Simulation summary

Within DFT-PBEsol, BaMg3 [Fm-3m, #225] is found to have a density of states within about 0.2 eV of the Fermi level of 0.769 states/eV per atom.